{"formula": "tetragonal Zr-Co-Ga compound Zr4CoGa(101) slab", "sg": "P4/mcc, tetragonal", "case": "8.3 Å thick layer", "xc": "HSE12s", "density of states within about 0.2 eV of the Fermi level [states/eV per atom]": 0.906}
{"formula": "rhombohedral barium arsenide Ba3As(11-20) slab", "sg": "R-3m, rhombohedral", "case": "6.9 Å thick layer", "xc": "HSE12s", "work function [eV]": 2.38}
{"formula": "orthorhombic cesium silver iodide Cs4AgI3", "sg": "Cmmm, orthorhombic", "case": "I-site Se (site 2 of 2), site fraction 1/12", "xc": "WC", "remark": "doubtful: it includes the strain energy of another functional's geometry", "substitution energy [eV]": 2.62}
{"formula": "monoclinic AcHO2", "sg": "P21, monoclinic", "case": "Ac-site La, site fraction 1/8", "xc": "HISS", "remark": "doubtful: the cell isn't fully relaxed", "calculated widest gap near the Fermi level [eV]": 5.844, "calculated gap between filled and empty levels [eV]": 5.844}